HSE06 ΔSCF on r2SCAN+rVV10 geometries predicts that an O atom (in C2H8HfInO3; bonded to H and Hf; accepting an H bond from O) of the adsorbed product of the step Hf-O-H* + InMe3 → Hf-O-InMe2* + CH4 (earlier: HfCl4 binds at O-H and loses Cl as HCl, then H2O replaces the grafted group's Cl with OH, releasing HCl (three times)) on (101) face of alpha-cristobalite SiO2 carrying 4.9 hydroxyls per square nanometre as single silanols (coverage 0.61 per nm²) (remark: not checked against measurements; the product may have lower forms) has an O 1s core-level shift with respect to O bound to 2 H atoms in gaseous H2O of -2.24 eV.
ωB97M-V/SMD//B3LYP-D4 with no outer waters gives the aqueous equilibrium [Zn(NH3)(H2O)5]²⁺ + NH3 ⇌ [Zn(NH3)2(H2O)4]²⁺ + H2O (remark: this method missed its lab check; the method's mean absolute error on like measurements is 8.1 log units) a base-10 logarithm of the binding constant K at 25 °C of 4.0 and a standard-state reaction Gibbs free energy (25 °C) of -23.1 kJ mol⁻¹.